- Co6OF11 (C2): r²SCAN+U paramagnetic Curie–Weiss temperature -179 K, magnon bandwidth 39 meV
- AlO$_{12}$Pu$_3$Rb$_2$ (C2/m): r²SCAN+U mean Bader effective charge Q$_B$ of Rb 0.92 e, mean Bader effective charge Q$_B$ of Al 2.60 e, mean Bader effective charge Q$_B$ of Pu 2.76 e, mean Bader effective charge Q$_B$ of O -1.06 e
- Al$_2$Ga$_3$Zn$_2$ (Immm): r²SCAN lightness in the CIE L*a*b* color space 93, CIELAB a* -1, b* value 0.00, chroma C* 1
- K$_2$O$_5$PuRb (Immm): r²SCAN E$_f$ -2.28 eV/atom